ZrRhGe (Pnma) was studied in r2SCAN+rVV10, where its γ (most stable face and termination) equals 2.06 J m-2.
In experiments on ZnIn2S4 (layered hexagonal), the density is 4.38 g/cm³. Within r2SCAN+rVV10, ZIS (R3m) is found to have a crystallographic density Dx of 4.42 g/cm3, a signed distance to the hull of all other phases (positive above) of 78 meV/atom and an E_coh per atom of 3.51 eV per atom.
The (102) face of SnCd₇Hg₁₆Mg₈S₃₂ (I4̄2m) was studied in DFT-r2SCAN, where its E_surf equals 0.44 J m-2.
ScAgSr₂O₄ (P4/mmm) was studied in DFT-HSE06, where its computed energy band gap equals 3.16 eV.
Within r2SCAN+D4, Sb₄Te₃ (R3̄m) is found to have an average volume per atom of 32.4 Å³/atom.
Within DFT-r2SCAN, the (112) face of ZnIr₃Sc₄ (I4/mmm) is found to have a vacuum work function of 3.50 eV.
Within r2SCAN+rVV10, ZnCu₂GeTe₂Se₂ (C2) is found to have a crystallographic density Dx of 5.85 g/cm3, a signed distance to the hull of all other phases (positive above) of 36 meV/atom and an E_coh per atom of 3.34 eV per atom.
Experiment gives Ba5Sb3 (P63/mcm) a density of 5.25 g/cm³ (Mn5Si3 type, X-ray diffraction). Within DFT-r2SCAN, Ba5Sb3 (P63/mcm) is found to have a crystallographic density Dx of 5.03 g/cm3, a signed distance to the hull of all other phases (positive above) of -33 meV/atom and an E_coh per atom of 3.48 eV per atom.
Within r2SCANh, NbBi₈Y₇Sr₁₆O₄₈ (P1) is found to have a computed energy band gap of 1.30 eV.
Within r2SCAN+U, a neutral nickel vacancy (V_Ni) in murdochite-type MnNi₆O₈ (Fm3̄m) is found to have a net moment change per monovacancy (ΔM_vac) of 0.00 Bohr magnetons.
CuSr₂O₂Br (R3̄m) was studied in derived from HSE06, and from the study of self-trapping (r2SCAN, with the carrier's self-interaction removed), with any spin-orbit correction, where its computed band gap (including any spin-orbit correction) minus the self-trapped hole level depth equals 3.05 eV.
Within DFT-r2SCAN, NiHf2N2 (P-3m1) (remark: the magnetic order is undecided) is found to have a magnetization M of 0.00 μB/atom.
CaPdCu (Imma) was studied in r2SCAN+rVV10, where its crystallographic density Dx equals 6.67 g/cm3, its E_coh per atom equals 4.07 eV per atom and its electronic density of states at the Fermi level N(EF) equals 0.277 per eV per atom.
LiSc2O3 (Immm) was studied in DFT-r2SCAN, where its average volume per atom equals 10.3 Å³/atom.
MgIr2 (P63/mmc) was studied in DFT-r2SCAN, where its ΔEf equals -0.32 eV per atom.
Within DFT-r2SCAN, the (211) face of AlMnCa₂O₅ (Ima2) is found to have an E_surf of 1.44 J m-2.
CuAg₂PO₄ (P1) was studied in PBE0, where its ΔEf equals -1.20 eV per atom.
Within r2SCANh, PbIn31N32 (Pm-3m) is found to have a ΔEf of 0.12 eV per atom.
RhEu₃ (Pnma) was studied in DFT-r2SCAN, where its highest magnetic moment on any atom equals 6.87 Bohr magnetons, its magnetization equals 2.08 T, its magnitude of the spin polarization at the Fermi level equals 36 % and its E(lowest non-FM order) − E(FM) equals 39 meV per magnetic atom.
Within r2SCAN+rVV10, ZrCu (Cm) (remark: the magnetic order is undecided) is found to have a highest magnetic moment on any atom of 0.04 Bohr magnetons, a magnetization of 0.02 T and a magnitude of the spin polarization at the Fermi level of 9 %.
Zn₁₀Rh₁₈CoB₈ (P4/mbm) was studied in DFT-r2SCAN, where its crystallographic density Dx equals 9.85 g/cm3, its signed distance to the hull of all other phases (positive above) equals 24 meV/atom, its E_coh per atom equals 4.95 eV per atom and its electronic density of states at the Fermi level N(EF) equals 0.31 per eV per atom.
Within RPBE, the (010) face of Bi₂La₃Te (Immm) is found to have a DFT-RPBE adsorption energy Ead of molecularly adsorbed H₂O of -0.50 eV.
V₄Bi₆SrO₂₀ (P1̄) was studied in r2SCAN+U, where its shear modulus of elasticity equals 30 GPa and its E-modulus equals 76 GPa.
The (110) surface of YGa31O48 (P1) was studied in DFT-r2SCAN, where its E_surf equals 1.36 J m-2.